Relaxed structures from a DFT study of a free-standing 0.76 nm diameter [110] nanowire of PtAl2 (Fm-3m); 11 atoms per repeat

They can include metastable forms, forms that only their symmetry keeps from distorting, and reference structures, such as a clean host or a free molecule. Many lattices were held, and may come from another functional.

A wire (7 Al and 4 Pt atoms), relaxed in PBEsol:
11
Lattice="4.172 0 0 0 19 0 0 -9.5 16.4545" pbc="T F F"
Al 2.086 4.427 5.658
Pt 2.086 2.118 6.366
Pt 0 5.571 6.363
Al 0 3.181 7.118
Al 2.086 6.703 7.253
Al 2.086 2.22 8.779
Al 0 5.583 8.816
Pt 0 3.266 9.622
Pt 2.086 6.843 9.707
Al 2.086 4.482 10.393
Al 0 7.855 10.423

A wire (7 Al and 4 Pt atoms, spin-polarized), relaxed in r2SCAN:
11
Lattice="4.172 0 0 0 19 0 0 -9.5 16.4545" pbc="T F F"
Al 2.086 4.409 5.631
Pt 2.086 2.106 6.362
Pt 0 5.551 6.37
Al 0 3.174 7.115
Al 2.086 6.669 7.292
Al 2.086 2.19 8.776
Al 0 5.614 8.835
Pt 0 3.27 9.604
Pt 2.086 6.883 9.733
Al 2.086 4.511 10.348
Al 0 7.873 10.435
